Simulation summary

## ordered Hf0.5Zr0.5O2 [Pc], tungsten-vacancy pair (W_Hf–Va_Hf), polar orthorhombic phase, Hf and Zr in alternate (001) planes, charge -1, spin 1/2, about C1 symmetry, nucleus: Zr with 7 O at 2.01 to 2.28 Å, 2.15 Å from the atom with the most spin
HSE06 results
remark: this charge is never the stable one; the isotropic part is numerically unsure by about 3 MHz; the isotropic part lacks core polarization
isotropic component of the ⁹¹Zr hyperfine tensor: 11.5 MHz